Simulation summary

Task: estimate the PET-OMat-S (machine-learned potential) result for a neutral Pt antisite on the Ti site (PtTi) (site 2 of 4) in TiPtSi2 (Pm, monoclinic) (32-site supercell, all Δμ = 0 relative to the elemental phases).
Answer: defect formation enthalpy ΔH_f -0.63 eV

Q: What does TPSS give for a neutral S monovacancy (VS) (next to 2 Pt and 1 S) in PtPdSe2S2 (P-1, triclinic) (24-site supercell, all Δμ = 0 relative to the elemental phases) (remark: doubtful: it includes the strain energy of another functional's geometry)?
A: The defect formation enthalpy ΔH_f is 2.64 eV.

Task: estimate the GGA-PBE result for the neutral Li interstitial (Li_{i}) in MgGa2O4 (R3m, rhombohedral) (28-site supercell, all Δμ = 0 relative to the elemental phases) (remark: doubtful: it includes the strain energy of another functional's geometry).
Answer: defect formation enthalpy ΔH_f 1.39 eV

Q: What does GGA-PBE give for a neutral Al antisite on the In site (AlIn) in Sc2InAl2N5 (R3m, rhombohedral) (40-site supercell, all Δμ = 0 relative to the elemental phases) (remark: doubtful: it includes the strain energy of another functional's geometry)?
A: The defect formation enthalpy ΔH_f is -3.09 eV.

Q: What does MACE-MPA-0 (machine-learned potential) give for a neutral Pb antisite on the Te site (PbTe) in PbSnTe2 (R-3m, rhombohedral) (28-site supercell, all Δμ = 0 relative to the elemental phases)?
A: The defect formation enthalpy ΔH_f is 1.56 eV.

Task: estimate the GGA-PBE result for a neutral O monovacancy (v_{O}) (next to 1 V) in AlHf2VO8 (I-4, tetragonal) (24-site supercell, all Δμ = 0 relative to the elemental phases).
Answer: defect formation enthalpy ΔH_f 4.23 eV

Task: estimate the optB88-vdW result for a neutral Te monovacancy (VTe) (site 1 of 3) in As2Te3 (C2/m, monoclinic) (30-atom cell, Te-rich growth conditions) (remark: doubtful: it includes the strain energy of another functional's geometry).
Answer: defect formation enthalpy ΔH_f 1.45 eV

Q: What does GGA-PBEsol give for a neutral Ru antisite on the Si site (RuSi) in Ru2Si (Pnma, orthorhombic) (24-atom cell, Ru-rich growth conditions)?
A: The defect formation enthalpy ΔH_f is 0.69 eV.

Q: What does AM05 give for the neutral N self-interstitial (N_{i}) in Mg3NF3 (Pm-3m, cubic) (28-site supercell, all Δμ = 0 relative to the elemental phases) (remark: doubtful: it includes the strain energy of another functional's geometry)?
A: The defect formation enthalpy ΔH_f is 4.51 eV.

Task: estimate the SevenNet-0 (machine-learned potential) result for a neutral In vacancy in InAl3O6 (R3) (40-atom cell, from the pure elements).
Answer: defect formation enthalpy ΔH_f 6.67 eV

Q: What does GGA-PBEsol give for a neutral O monovacancy (VO) (next to 2 Si and 1 Sn) in ordered Sn0.25Si0.75O2 (Cmmm, orthorhombic) (24-site supercell, all Δμ = 0 relative to the elemental phases)?
A: The defect formation enthalpy ΔH_f is 4.72 eV.

Q: What does GGA-PBEsol give for a neutral O vacancy (4-fold site) in YNbO4 (P2/c) (24-atom cell, from the pure elements)?
A: The defect formation enthalpy ΔH_f is 5.82 eV.

Task: estimate the SevenNet-l3i5 (machine-learned potential) result for the neutral C interstitial (C_{i}) in BaB6 (R-3m, rhombohedral) (28-atom supercell at +3% equibiaxial strain parallel to (111), Ba-rich growth conditions).
Answer: defect formation enthalpy ΔH_f 2.82 eV

Task: estimate the r²SCAN result for the neutral Si self-interstitial (Si_{i}) in ZrSi2N4 (Pm, monoclinic) (28-site supercell, all Δμ = 0 relative to the elemental phases) (remark: doubtful: it includes the strain energy of another functional's geometry).
Answer: defect formation enthalpy ΔH_f 0.38 eV

Q: What does GGA-PBE give for a neutral N monovacancy (VN) in a sheet of AlN (32-atom cell, N-rich growth conditions) (remark: doubtful)?
A: The defect formation enthalpy ΔH_f is 4.94 eV.

Q: What does GGA-PBE give for the neutral C interstitial (C_{i}) in Ru (Fm-3m, cubic) (27-site supercell, all Δμ = 0 relative to the elemental phases) (remark: doubtful: it includes the strain energy of another functional's geometry)?
A: The defect formation enthalpy ΔH_f is 1.24 eV.

Task: estimate the GGA-PBE result for a neutral Sn monovacancy (VSn) in MgSnN2 (P-6m2, hexagonal) (32-site supercell, all Δμ = 0 relative to the elemental phases).
Answer: defect formation enthalpy ΔH_f 5.91 eV

Q: What does LDA give for a neutral vanadium monovacancy (v_{V}) in VMoS2Se2 (P3m1, trigonal) (24-site supercell, all Δμ = 0 relative to the elemental phases) (remark: doubtful: it includes the strain energy of another functional's geometry)?
A: The defect formation enthalpy ΔH_f is 4.28 eV.

Task: estimate the LDA result for the neutral H interstitial (H_{i}) in InPS4 (I-4, tetragonal) (30-site supercell, all Δμ = 0 relative to the elemental phases) (remark: doubtful: it includes the strain energy of another functional's geometry).
Answer: defect formation enthalpy ΔH_f 1.11 eV

Task: estimate the PET-OMAD-S (machine-learned potential) result for a neutral Al monovacancy (VAl) (next to 8 Al and 4 Cu) in CuAl4 (Immm, orthorhombic) (35-atom cell, Al-rich growth conditions).
Answer: defect formation enthalpy ΔH_f 0.49 eV

Task: estimate the PW91 result for a neutral Ge antisite on the Si site (GeSi) (4-fold site) in ordered Ge1.5Si1.5N4 (R-3m, rhombohedral) (28-site supercell, all Δμ = 0 relative to the elemental phases) (remark: doubtful: it includes the strain energy of another functional's geometry).
Answer: defect formation enthalpy ΔH_f 2.11 eV

Q: What does LDA give for a neutral N monovacancy (VN) in B2NP (R3m, rhombohedral) (28-site supercell, all Δμ = 0 relative to the elemental phases) (remark: doubtful: it includes the strain energy of another functional's geometry)?
A: The defect formation enthalpy ΔH_f is 3.12 eV.

Q: What does PET-OMat-S (machine-learned potential) give for a neutral Ni vacancy in B20 NiSi (P213) (32-atom cell, Ni-rich)?
A: The defect formation enthalpy ΔH_f is 1.11 eV.

Q: What does SevenNet-0 (machine-learned potential) give for a neutral O monovacancy (VO) (next to 1 Ti and 2 Zr) in HfZr2TiO8 (C222, orthorhombic) (36-site supercell, all Δμ = 0 relative to the elemental phases)?
A: The defect formation enthalpy ΔH_f is 5.41 eV.

Task: estimate the LDA result for a neutral S antisite on the W site (SW) (site 1 of 3) in ordered W0.75Mo0.25S2 (Pmm2, orthorhombic) (24-site supercell, all Δμ = 0 relative to the elemental phases) (remark: doubtful: it includes the strain energy of another functional's geometry).
Answer: defect formation enthalpy ΔH_f 5.54 eV

Q: What does MACE-MPA-0 (machine-learned potential) give for the neutral Si self-interstitial (Si_{i}) in HfSi3O8 (C2, monoclinic) (24-site supercell, all Δμ = 0 relative to the elemental phases)?
A: The defect formation enthalpy ΔH_f is 2.81 eV.

Task: estimate the GGA-PBE result for a neutral As monovacancy (VAs) in luzonite-type In0.75Ga0.25As (P-43m, cubic) (32-site supercell, all Δμ = 0 relative to the elemental phases) (remark: doubtful: it includes the strain energy of another functional's geometry).
Answer: defect formation enthalpy ΔH_f 1.80 eV

Task: estimate the SevenNet-0 (machine-learned potential) result for a neutral O interstitial in CdZnTe2 (P3m1) (36-atom cell, from the pure elements).
Answer: defect formation enthalpy ΔH_f -0.35 eV

Task: estimate the LDA result for a neutral N monovacancy (VN) (next to 3 Si) in ordered Ge0.5Si2.5N4 (I-4, tetragonal) (28-site supercell, all Δμ = 0 relative to the elemental phases) (remark: doubtful: it includes the strain energy of another functional's geometry).
Answer: defect formation enthalpy ΔH_f 5.63 eV

Task: estimate the r²SCAN+rVV10 result for a neutral H interstitial in Sr6AlGaN6 (P-6) (28-atom cell, from the pure elements).
Answer: defect formation enthalpy ΔH_f 0.02 eV

Q: What does GGA-PBEsol give for a neutral Al monovacancy (VAl) (next to 1 As, 2 P and 1 Sb) in Al5PAs3Sb (P1, triclinic) (30-site supercell, all Δμ = 0 relative to the elemental phases)?
A: The defect formation enthalpy ΔH_f is 3.52 eV.

Task: estimate the GGA-PBEsol result for a neutral Ga antisite on the In site (GaIn) in InGaZnO4 (R3m, rhombohedral) (28-site supercell, all Δμ = 0 relative to the elemental phases).
Answer: defect formation enthalpy ΔH_f -0.27 eV